We ran ωB97M-V/SMD//B3LYP-D4 with no outer waters on the aqueous [Ru(C3H4N2)2(OH)(H2O)3]²⁺ ion (octahedral, doublet, ligand bound by 2 ring N, protonated at ring N ×2; ligand, in any protonation state: imidazole) and found that its net atomic charge of ruthenium from intrinsic atomic orbitals is 1.26 e, its mean intrinsic atomic orbital charge per imidazole ligand is 0.33 e, its mean IAO partial charge on the H₂O ligands is 0.18 e, its partial charge on the hydroxide ligand from intrinsic atomic orbital analysis is -0.46 e, its most positive IAO partial charge among the hydrogen atoms is 0.443 e and its spin density condensed to the ruthenium atom is 0.86.